| Crystal | Space group | Method | Remark | Energy of mixing from Ga2PAs and Al2PAs in the P3m1 structure [meV/atom] |
|---|---|---|---|---|
| Al5GaP3As3 | P31m | DFT (LDA) | doubtful: it includes the strain energy of another functional's geometry | 5.067 |